When La2Pd2Zn (#127) is calculated with DFT (r2SCAN) (remark: elastically unstable), the elastic constant C11 is 66.2 GPa, the elastic constant C12 is 73.5 GPa, the elastic constant C13 is 63.7 GPa, the elastic constant C33 is 114 GPa, the elastic constant C44 is 28.9 GPa and the elastic constant C66 is 28.5 GPa. We ran DFT (r2SCAN) on Ca2MnGaS5 (Cmc21) and found that its elastic constant C44 is 19.8 GPa, its elastic constant C55 is 33.8 GPa and its elastic constant C66 is 30.5 GPa. We ran DFT (r2SCAN) on NbW2Mo (#71) and found that its elastic constant C44 is 153 GPa, its elastic constant C55 is 99.0 GPa and its elastic constant C66 is 109 GPa. We ran DFT (r2SCAN) on Sc6Ir5Cu (Immm) and found that its elastic constant C11 is 268 GPa, its elastic constant C12 is 115 GPa, its elastic constant C13 is 104 GPa, its elastic constant C22 is 263 GPa, its elastic constant C23 is 113 GPa and its elastic constant C33 is 269 GPa. We ran DFT (r2SCAN) on MgGa2Al6 (#12) and found that its elastic constant C46 is 0.8 GPa. We ran DFT (r2SCAN) on Pd2Pt2Cu5 (#2) and found that its elastic constant C44 is 52.2 GPa, its elastic constant C55 is 46.3 GPa, its elastic constant C66 is 61.0 GPa, its elastic constant C14 is 2.0 GPa, its elastic constant C15 is 26.1 GPa and its elastic constant C16 is -0.5 GPa. We ran DFT (r2SCAN) on CaCoNiAs2 (#119) and found that its elastic constant C11 is 191 GPa, its elastic constant C12 is 43.4 GPa, its elastic constant C13 is 60.7 GPa, its elastic constant C33 is 101 GPa, its elastic constant C44 is 63.4 GPa and its elastic constant C66 is 53.3 GPa. We ran DFT (r2SCAN) on Hf2S3 (#12) and found that its elastic constant C11 is 172 GPa, its elastic constant C12 is 44.1 GPa, its elastic constant C13 is 61.4 GPa, its elastic constant C22 is 177 GPa, its elastic constant C23 is 63.1 GPa and its elastic constant C33 is 137 GPa. We ran DFT (r2SCAN) on CaNiSiN (#129) and found that its elastic constant C11 is 185 GPa, its elastic constant C12 is 92.7 GPa, its elastic constant C13 is 83.5 GPa, its elastic constant C33 is 263 GPa, its elastic constant C44 is 57.5 GPa and its elastic constant C66 is 92.2 GPa. When Al4GeO8 (C2/m) is calculated with DFT (r2SCAN), the elastic constant C44 is 102 GPa, the elastic constant C55 is 97.4 GPa, the elastic constant C66 is 134 GPa, the elastic constant C15 is -28.1 GPa, the elastic constant C25 is -14.2 GPa and the elastic constant C35 is -23.1 GPa. When NbCoRu (#194) is calculated with DFT (r2SCAN), the elastic constant C11 is 426 GPa, the elastic constant C12 is 181 GPa, the elastic constant C13 is 145 GPa, the elastic constant C33 is 448 GPa and the elastic constant C44 is 81.4 GPa. When 1T-ZrS2 (P-3m1) is calculated with r²SCAN+rVV10, the elastic constant C11 is 143 GPa, the elastic constant C12 is 28.5 GPa, the elastic constant C13 is 8.5 GPa, the elastic constant C33 is 36.7 GPa, the elastic constant C44 is 9.9 GPa and the elastic constant C14 is -2.9 GPa. We ran DFT (r2SCAN) on Sc4Ag3Zn (P4/mmm) and found that its elastic constant C11 is 119 GPa, its elastic constant C12 is 70.8 GPa, its elastic constant C13 is 71.2 GPa, its elastic constant C33 is 120 GPa, its elastic constant C44 is 54.3 GPa and its elastic constant C66 is 53.2 GPa. We ran r²SCAN+rVV10 on GeNb2Te4 (P21/c) and found that its elastic constant C44 is 12.4 GPa, its elastic constant C55 is 8.8 GPa, its elastic constant C66 is 64.6 GPa, its elastic constant C15 is -2.6 GPa, its elastic constant C25 is 3.0 GPa and its elastic constant C35 is 0.0 GPa. We ran r²SCAN+U on ScV2O6 (#8) and found that its elastic constant C11 is 71.7 GPa, its elastic constant C12 is 9.5 GPa, its elastic constant C13 is 35.3 GPa, its elastic constant C22 is 157 GPa, its elastic constant C23 is 71.2 GPa and its elastic constant C33 is 112 GPa. When Y3MnB7 (#63) is calculated with DFT (r2SCAN), the elastic constant C44 is 160 GPa, the elastic constant C55 is 168 GPa and the elastic constant C66 is 160 GPa.